compound & space group & theory & result \\
\hline
Rb$_2$MnTiS$_4$ & No. 70 & r2SCAN+SOC & orbital moments (spins along a, Mn) 0.000 μB; orbital moments (spins along a, Ti) -0.004 μB; orbital moments (spins along b, Mn) 0.002 μB; orbital moments (spins along b, Ti) 0.000 μB \\
Mn$_2$AuSe$_4$ & No. 227 & r2SCAN+SOC & orbital moments (spins along a, Au) 0.051 μB; orbital moments (spins along a, Mn) 0.013 μB; orbital moments (spins along a, Se) 0.007 μB \\